First-principles data

[r2SCAN+rVV10] α-SnO (P4/nmm), +2% biaxial strain in the (001) plane (remark: without LO-TO splitting): top optical phonon = 444 cm⁻¹
[GGA-PBEsol] stannite CuZn₂GaS₄, +2% axial strain along [001] at fixed cross-section (remark: without LO-TO splitting): top optical phonon = 343 cm⁻¹
[PET-OMAD-S+D3(BJ) (machine-learned potential)] trigonal Ga₄TeSeS₂ (P3m1), +2% axial strain along [11̄00] at fixed cross-section (remark: without LO-TO splitting): top optical phonon = 329 cm⁻¹
[SevenNet-l3i5 (machine-learned potential)] cubic Ni₃Zn (Pm3̄m) (remark: without LO-TO splitting): top optical phonon = 261 cm⁻¹